DFT results

TiGa2Al3 (P-4m2) by r2SCAN+SOC -> atomic volume 16.6 A^3/atom
Zn$_3$CdSeTe$_3$ (#25) by r2SCAN meta-GGA -> atomic volume 28.6 A^3/atom